crystal; space group; system; functional; remark; photon energy at α = 1 × 10⁴ cm⁻¹ [eV]
orthorhombic FeCuO2; Pna2_1; -; r²SCAN+U with independent particles and r²SCAN+U's gap, where absorption reaches 1 per μm; 0.30 eV above the gap; 1.47
orthorhombic Ti2O3; Pbca; gap: own, wavelength: 880, thickness: 30; r²SCAN+U with independent particles and r²SCAN+U's gap, where absorption reaches 1 per μm; -; 1.26